According to r²SCAN, interstitial H in rhombohedral BaTiO3 (R3m) (remark: this charge state isn't settled) has a r_min(H–O), charge state q = 0 of 0.97 Å.

At the DD-RSH-CAM level, interstitial H (Hᵢ) in HfO₂ (P4₂/nmc, no. 137) (remark: this charge state isn't settled) shows a r_min(H–O), charge state q = +1 of 0.99 Å and a r_min(H–Hf), charge state q = -1 of 2.24 Å.

At the HSE06 level, F-site H (H_F) in trigonal YOF shows a r_min(H–O), charge state q = +2 of 0.97 Å, a distance of the H atom from the lattice site, charge +2 of 2.00 Å, a r_min(H–Y), charge state q = -1 of 2.34 Å, a distance of the H atom from the lattice site, charge -1 of 0.05 Å, a r_min(H–Y), charge state q = -2 of 2.30 Å and a distance of the H atom from the lattice site, charge -2 of 0.05 Å.

According to DD-RSH-CAM, interstitial H (Hᵢ) in rutile GeO₂ (P4₂/mnm, no. 136) has a r_min(H–O), charge state q = +1 of 0.96 Å.